First-principles data

When hole transport in InSnSe3 in P-1, No. 2 is calculated with HSE06 with spin–orbit coupling, the Seebeck coefficient at 300 K (doping 1e+18 per cm³) is 3 μV/K, the Seebeck coefficient at 300 K (doping 1e+19 per cm³) is 3 μV/K, the Seebeck coefficient at 300 K (doping 1e+20 per cm³) is 2 μV/K and the Seebeck coefficient at 300 K (doping 1e+21 per cm³) is 4 μV/K.